Simulation summary

- HgSb2 (space group P-3m1), Bi substituting for Sb, 5.56% Bi: DFT (r2SCAN) density of states within about 0.4 eV of the Fermi energy 0.312 states/eV per atom